DFT results

## Mg2Pt3Si (No. 166), copper on the magnesium site (Cu_Mg), 1-in-8 replacement
r2SCAN results
a-axis lattice constant: 5.425 angstrom
cell length c: 11.21 angstrom
⟨d⟩ from the doped site to its 16 NNs: 3.027 angstrom
per-atom volume change ΔV/V0: -0.900 %

## Ba3Sc2ZrO9 (No. 164), magnesium on the scandium site (Mg_Sc), dopant: Mg, 25%
r2SCAN results
a-axis lattice constant: 5.902 angstrom
cell length c: 7.256 angstrom
⟨d⟩ from the doped site to its 6 NNs: 2.085 angstrom
per-atom volume change ΔV/V0: -0.769 %

## Cu2CdSnSTe3 (No. 8)
r2SCAN results
a-axis lattice constant: 8.594 angstrom
lattice parameter b: 8.616 angstrom
cell length c: 7.339 angstrom

## Ba2Nb5O9 (No. 123), gadolinium on the barium site (Gd_Ba), 1-in-4 replacement
PBEsol results
a-axis lattice constant: 4.153 angstrom
cell length c: 12.08 angstrom
per-atom volume change ΔV/V0: -0.677 %

## RbKS (Pnma), Na substituting for Rb, 1 in 8
r2SCAN results
a-axis lattice constant: 8.084 angstrom
lattice parameter b: 5.002 angstrom
cell length c: 9.499 angstrom
⟨d⟩ from the doped site to its 11 NNs: 3.587 angstrom
per-atom volume change ΔV/V0: -1.523 %

## Ca2ZnSi (No. 225)
r2SCAN results
a-axis lattice constant: 7.216 angstrom
crystallographic density Dx: 3.069 g cm⁻³
mean nearest-neighbor separation: 3.125 angstrom
average distance from Zn to its 8 nearest neighbors: 3.125 angstrom

## Li2O (No. 225)
HSE06 results
a-axis lattice constant: 4.567 angstrom
crystallographic density Dx: 2.084 g cm⁻³
mean nearest-neighbor separation: 1.978 angstrom
shortest interatomic distance: 1.978 angstrom
expt.: a = 4.628 Å (antifluorite), density = 2.01 g/cm³ (fluorite, X-ray)

## Au3Ag3Al2 (P-62m), Hg substituting for Au, 1 in 9
r2SCAN results
a-axis lattice constant: 7.355 angstrom
cell length c: 2.914 angstrom
⟨d⟩ from the doped site to its 12 NNs: 2.906 angstrom
per-atom volume change ΔV/V0: 1.149 %

## zinc-blende CdTe
r2SCAN results
a-axis lattice constant: 6.558 angstrom
expt.: a = 6.481 Å (zincblende, 298 K)

## HfZr2TiN4 (No. 156), tantalum on the zirconium site (Ta_Zr) (site 2 of 2), 1-in-8 replacement
r2SCAN results
a-axis lattice constant: 3.106 angstrom
cell length c: 10.76 angstrom
⟨d⟩ from the doped site to its 6 NNs: 2.208 angstrom
per-atom volume change ΔV/V0: -0.903 %

## Ti4GaC2As (No. 187)
r2SCAN results
a-axis lattice constant: 3.131 angstrom
cell length c: 12.69 angstrom

## Mg2ZnSSe2 (Cmc21), Hg substituting for Zn, 1 in 8
HSE06 results
a-axis lattice constant: 12.39 angstrom
lattice parameter b: 7.105 angstrom
cell length c: 6.623 angstrom
⟨d⟩ from the doped site to its 4 NNs: 2.598 angstrom
per-atom volume change ΔV/V0: 1.050 %